DFT-HSE06 predicts that PtIrW2 (P4/mmm, no. 123) has a calculated energy gap of 0.00 eV.